Calculated properties

Calculations on a Si dangling bond backed by two O and one Si near the SiO$_2$/Si(110) interface (1.4 Å into the amorphous SiO2 from interface 1, total charge 0, reaction: Si-H + HF → Si-F + H2) with HISS + transition-state theory with a kT/h prefactor (remark: one path at one site in one model; the products have a lower arrangement; not checked against measurements) yield a log10(k$_{reverse}$ [s⁻¹]) at 125 °C, incl. ZPE of -15.2 and a log10(k$_{reverse}$ [s⁻¹]) at 400 °C, incl. ZPE of -3.5.
Calculations on an O vacancy near the interface of HfO2/SiO2 on Si0.75Ge0.25(001) strained to Si (2.6 Å into the amorphous SiO2 from interface 1, the upper (001) face of Si0.75Ge0.25 against SiO2, total charge 0, reaction: among the atoms of Si-Si + H2, a step that breaks H-H and forms Hf-O, Si-H and Si-H) with HISS + transition-state theory with a kT/h prefactor (remark: one path at one site in one model; a more direct path may be much lower; not checked against measurements) yield a log10(k$_{reverse}$ [s⁻¹]) at 125 °C, incl. ZPE of -39.5 and a log10(k$_{reverse}$ [s⁻¹]) at 400 °C, incl. ZPE of -17.9.
With HSE06 + transition-state theory with a kT/h prefactor, we obtain for vacant O site near the boundary between non-crystalline Al$_2$O$_3$ and non-crystalline In$_3$GaZn$_2$O$_8$ (1.4 Å into the amorphous Al2O3 from interface 2, total charge +2, reaction: H in the O vacancy + H on a nearby anion → the vacancy + H2) (remark: one path at one site in one model; the products have a lower arrangement; not checked against measurements) a log10(k$_{reverse}$ [s⁻¹]) at 125 °C, incl. ZPE of 6.6 and a log10(k$_{reverse}$ [s⁻¹]) at 400 °C, incl. ZPE of 9.4.
With r2SCAN+rVV10 + transition-state theory with a kT/h prefactor, we obtain for vacant O site near the boundary between non-crystalline Al$_2$O$_3$ and non-crystalline InGa$_3$Zn$_2$O$_8$ (0.3 Å into the amorphous InGa3Zn2O8 from interface 1, total charge 0, reaction: the O vacancy + H2 → 2 H on its cations) (remark: one path at one site in one model; the products have a lower arrangement; not checked against measurements) a log10(k$_{reverse}$ [s⁻¹]) at 125 °C, incl. ZPE of 4.8 and a log10(k$_{reverse}$ [s⁻¹]) at 400 °C, incl. ZPE of 8.3.
With r2SCAN + transition-state theory with a kT/h prefactor, we obtain for a Si dangling bond (backed by two Si and one Ge, a model of the Pb1 centre) near the interface of SiO$_2$ on biaxially strained Si$_{0.75}$Ge$_{0.25}$(001) (in-plane lattice constant of Si) (1.0 Å into the Si0.75Ge0.25 from interface 1, total charge +1, reaction: Si-H + H in a bond of the channel → bare Si + H2) (remark: one path at one site in one model; an end point may not be fully relaxed; the same calculation in HSE06 missed its lab check) a log10(k$_{reverse}$ [s⁻¹]) at 125 °C, incl. ZPE of 6.6 and a log10(k$_{reverse}$ [s⁻¹]) at 400 °C, incl. ZPE of 9.4.
Calculations on vacant O site near the boundary between non-crystalline Al$_2$O$_3$ and non-crystalline InGaZnO$_4$ (0.4 Å into the amorphous Al2O3 from interface 2, total charge 0, reaction: the O vacancy + H2 → 2 H on its cations) with RPBE + transition-state theory with a kT/h prefactor (remark: one path at one site in one model; the H2 is bound to the site; not checked against measurements) yield a log10(k$_{reverse}$ [s⁻¹]) at 125 °C, incl. ZPE of -0.5 and a log10(k$_{reverse}$ [s⁻¹]) at 400 °C, incl. ZPE of 5.2.
With r2SCAN + transition-state theory with a kT/h prefactor, we obtain for vacant O site near the boundary between non-crystalline SiO$_2$ and non-crystalline InGaZnO$_4$ (0.7 Å into the amorphous InGaZnO4 from interface 2, total charge +1, reaction: H in the O vacancy → the vacancy + H on a nearby anion) (remark: one path at one site in one model; the products have a lower arrangement; not checked against measurements) a log10(k$_{reverse}$ [s⁻¹]) at 125 °C, incl. ZPE of 3.3 and a log10(k$_{reverse}$ [s⁻¹]) at 400 °C, incl. ZPE of 7.4.
Calculations on a near-interface N-Si2 dangling bond in the Si$_4$O$_5$N$_2$/Si(001) system (3.7 Å into the amorphous Si4O5N2 from interface 2, total charge 0, reaction: N• + H2 → N-H + H) with r2SCAN+rVV10 + transition-state theory with a kT/h prefactor (remark: one path at one site in one model; not checked against measurements) yield a log10(k$_{reverse}$ [s⁻¹]) at 125 °C, incl. ZPE of 5.1 and a log10(k$_{reverse}$ [s⁻¹]) at 400 °C, incl. ZPE of 8.5.
Calculations on a regular arsenic-arsenic bond near the interface of Al$_2$O$_3$ with the arsenic-terminated (001) face of In$_{0.5}$Ga$_{0.5}$As (1.2 Å into the In0.5Ga0.5As from interface 1, the upper As-terminated (001) face of In0.5Ga0.5As against Al2O3, total charge +1, reaction: among the atoms of As-H-As, a step that breaks As-As and As-H and forms As-As, O-H and Al-O) with HSE06 + transition-state theory with a kT/h prefactor (remark: one path at one site in one model; a more direct path may be much lower; more than one step, with one saddle converged; the products have a lower arrangement; not checked against measurements) yield a log10(k$_{reverse}$ [s⁻¹]) at 125 °C, incl. ZPE of 10.5 and a log10(k$_{reverse}$ [s⁻¹]) at 400 °C, incl. ZPE of 11.7.
Calculations on vacant O site near the boundary between non-crystalline HfO$_2$ and non-crystalline InGaZnO$_4$ (2.4 Å into the amorphous InGaZnO4 from interface 1, total charge +1, reaction: H in the O vacancy → the vacancy + H on a nearby anion) with HISS + transition-state theory with a kT/h prefactor (remark: one path at one site in one model; the products have a lower arrangement; not checked against measurements) yield a log10(k$_{reverse}$ [s⁻¹]) at 125 °C, incl. ZPE of 7.7 and a log10(k$_{reverse}$ [s⁻¹]) at 400 °C, incl. ZPE of 10.1.
With LC-ωPBE + transition-state theory with a kT/h prefactor, we obtain for Si_2O≡Si dangling bond near the Si(001)/Al$_2$O$_3$ interface (0.6 Å into the Si from interface 1, the upper (001) face of Si against Al2O3, total charge 0, reaction: Si• + NH3 → Si-NH2 + H) (remark: one path at one site in one model; the bonds that change differ from those named; the released atom ends up bonded, not free; not checked against measurements) a log10(k$_{reverse}$ [s⁻¹]) at 125 °C, incl. ZPE of 7.7 and a log10(k$_{reverse}$ [s⁻¹]) at 400 °C, incl. ZPE of 10.1.
With RPBE + transition-state theory with a kT/h prefactor, we obtain for a Si dangling bond (backed by three Si) near the interface of HfO2 on Si(001) (0.7 Å into the Si from interface 2, the lower (001) face of Si against HfO2, total charge 0, reaction: Si• + HCl → Si-Cl + H) (remark: one path at one site in one model; the released atom ends up bonded, not free; the products have a lower arrangement; not checked against measurements) a log10(k$_{reverse}$ [s⁻¹]) at 125 °C, incl. ZPE of 0.0 and a log10(k$_{reverse}$ [s⁻¹]) at 400 °C, incl. ZPE of 5.5.
With HSE06 + transition-state theory with a kT/h prefactor, we obtain for a N3≡Ga• dangling bond near the Si$_3$N$_4$/GaN polar-face interfaces (0.6 Å into the GaN from interface 1, the Ga face, (0001), of GaN against Si3N4, total charge 0, reaction: Ga• + H2 → Ga-H + H) (remark: one path at one site in one model; a route with other bond changes is lower; the released atom ends up bonded, not free; an end point may not be fully relaxed; more than one step, with one saddle converged; not checked against measurements) a log10(k$_{reverse}$ [s⁻¹]) at 125 °C, incl. ZPE of 10.7 and a log10(k$_{reverse}$ [s⁻¹]) at 400 °C, incl. ZPE of 11.8.
With HISS + transition-state theory with a kT/h prefactor, we obtain for a near-interface Si dangling-bond defect backed by one N and two C at nitrided SiO2 on 4H-SiC(11-20) (0.6 Å into the 4H-SiC from interface 1, total charge 0, reaction: Si-F + H2O → Si-OH + HF) (remark: one path at one site in one model; an end point may not be fully relaxed; more than one step, with one saddle converged; not checked against measurements) a log10(k$_{reverse}$ [s⁻¹]) at 125 °C, incl. ZPE of 8.3 and a log10(k$_{reverse}$ [s⁻¹]) at 400 °C, incl. ZPE of 10.4.
With HSE06 + transition-state theory with a kT/h prefactor, we obtain for defect-free O site near the all-amorphous interface of HfO$_2$ on In$_2$O$_3$ (1.6 Å into the amorphous In2O3 from interface 2, total charge +1, reaction: O-H → H on another O, sought towards the channel's middle) (remark: one path at one site in one model; not checked against measurements) a log10(k$_{reverse}$ [s⁻¹]) at 125 °C, incl. ZPE of 7.2 and a log10(k$_{reverse}$ [s⁻¹]) at 400 °C, incl. ZPE of 9.8.